{"compound": "Li2AlBS4", "space_group": "I-4", "method": "DFT-r2SCAN", "calculated band gap [eV]": 3.50}
{"compound": "BiSnTe3", "space_group": "R-3", "method": "DFT-HSE06", "remark": "without spin-orbit coupling", "calculated band gap [eV]": 0.60}
{"compound": "MgScAlTiO6", "space_group": "R3", "method": "DFT-HSE06", "calculated band gap [eV]": 5.34}
{"compound": "MgAl3NOF12", "space_group": "Cm", "method": "HSE06+D3", "calculated band gap [eV]": 4.48}
{"compound": "Rb2BaPb2UO9", "space_group": "P-3c1", "method": "DFT-HSE06", "calculated band gap [eV]": 2.05}
{"compound": "Al4(P2S6)3", "space_group": "C2", "method": "HSE06+D3", "calculated band gap [eV]": 3.16}
{"compound": "Rb2MoO4", "space_group": "Fd-3m", "method": "DFT-HSE06", "calculated band gap [eV]": 6.11}
{"compound": "Ca2ScIn2GaO8", "space_group": "P21/m", "method": "DFT-HSE06", "calculated band gap [eV]": 4.35}